Calculated properties

Ru(0001), with a full layer of H in fcc hollows, surface Ru atom (bonded to 2 H and 9 Ru, and to Si of the adsorbate; level with the adsorbate-free surface's top heavy atom; one of 2 alike) beside intact adsorbed SiH2, coverage 0.99 per nm² / r2SCAN ΔSCF on r2SCAN+rVV10 geometries (remark: its lab check passed, but had no case like this; a bond of the surface opens) / binding energy of the Ru 3d5/2 photoemission line (zero at the Fermi level, calibrated using one measured line) 279.80 eV / ΔBE(Ru 3d5/2) vs. the substrate peak -0.20 eV / initial-state contribution to the Ru 3d5/2 core-level shift relative to the substrate peak -0.25 eV / ΔBE_final(Ru 3d5/2) vs. substrate peak 0.05 eV